Calculated properties

Q³ α-cristobalite SiO<sub>2</sub>(101) surface (4.9 SiOH nm⁻²), band of the antisymmetric C-H stretch of CH3 bonded to Si (6 modes per cell) at the reacting site before the step O-SiMe3* + ZrCp(NMe2)3 → O-Zr(C5H5)(NMe2)2* + SiMe3(NMe2) (earlier: SiMe3(NMe2) binds at O-H and loses NMe2 as HNMe2), slab model with a cell area of 1.6 nm²
functional: r2SCAN+rVV10
⟨d⟩ of the stretching bonds: 1.095 Å
longitudinal Cartesian force constant between the bonded atoms: 30.0 eV/Å²